[transition-state theory on optB88-vdW//r2SCAN+rVV10] bare TiN(100) slab, reaction Hf(OtBu)4 → C16H35HfO4* + H* (by C-H scission, with the H going to the surface's N; Hf(OtBu)4 = tetrakis(tert-butoxo)hafnium), 1.78 nm² supercell, gas pressure 10 Pa (remark: r2SCAN+rVV10 missed its lab check on sticking probabilities): log10 of the forward rate constant from the adsorbed state (s⁻¹) at 250 °C = 0.4
[transition-state theory on r2SCAN+rVV10] bare W(110), reaction [C4H11O3Si]H* + HfCp(NMe2)3 → [C4H11O3Si]Hf(C5H5)(NMe2)2* + HNMe2 (HfCp(NMe2)3 = (cyclopentadienyl)tris(dimethylamido)hafnium) at a full inhibitor layer of butyltrihydroxysilane (bound by Si(nBu)(OH)3 → SiC4H11O3* + ½ H2; 5.4 per nm²), 1.48 nm² cell, gas at 10 Pa (remark: not checked against measurements; from a constrained structure, not a true saddle; the final products' energy is unknown; with estimated vibrations): base-10 logarithm of the per-site net rate in s⁻¹ at 150 °C, assuming no competing reactions = -62.0, base-10 logarithm of the per-site net rate in s⁻¹ at 250 °C, assuming no competing reactions = -51.5, base-10 logarithm of the per-site net rate in s⁻¹ at 350 °C, assuming no competing reactions = -44.4
[transition-state theory on HSE06-D3(BJ)//r2SCAN+rVV10] bare amorphous HfO2, Mo(CO)6 adsorbed, 1.19 nm² cell, gas at 10 Pa (remark: not checked against measurements; one patch of a glass that a learned potential made): log₁₀ of the equilibrium fractional surface coverage of the undissociated molecule at 250 °C, reactions excluded = -2.8
[transition-state theory on ωB97M-V//r2SCAN+rVV10] dried amorphous SiO2, with strained, exposed Si and 1.4 free OH per nm², HfCl4 adsorbed, 1.45 nm² cell (remark: not checked against measurements; one patch of a glass that a learned potential made; the slab has a lower form): activation energy for molecular desorption from the Arrhenius equation at 250 °C = 1.19 eV, log10(k_des/s⁻¹) for molecular desorption at 150 °C = 2.9, log10(k_des/s⁻¹) for molecular desorption at 250 °C = 5.7, log10(k_des/s⁻¹) for molecular desorption at 350 °C = 7.5, log10(k_des/s⁻¹) for molecular desorption at 450 °C = 8.8
[optB88-vdW//r2SCAN+rVV10] bare ruthenium(0001), reaction Ru(tmm)(CO)3 → Ru(tmm)(CO)3* (between the inhibitors; Ru(tmm)(CO)3 = tricarbonyl(trimethylenemethane)ruthenium) at a full inhibitor layer of (dimethylamino)dimethyl(octyl)silane (bound by SiMe2(nOct)(NMe2) → SiC12H28N* + ½ H2; 1.9 per nm²), less one molecule per cell,, 1.57 nm² supercell (remark: not checked against measurements; the reference layer relaxed to a lower form): final-state energy with products adsorbed, relative to reactants at infinite separation = -2.57 eV
[r2SCAN+rVV10] bare Cu(111), reaction Ta(NtBu)(NMe2)3 → Ta(NtBu)(NMe2)2* + NMe2* (Ta(NtBu)(NMe2)3 = (tert-butylimido)tris(dimethylamido)tantalum) at a full inhibitor layer of butanethiol (bound by BuSH → C4H9S* + ½ H2; 6.1 per nm²), less one molecule per cell,, 1.48 nm² cell (remark: not checked against measurements; a product has no bond to the surface, and might desorb; a surface atom is drawn up, over an unknown barrier; includes a rearrangement of the surface; the inhibitors move aside, over an unknown barrier): final-state energy with products adsorbed, relative to reactants at infinite separation = 1.82 eV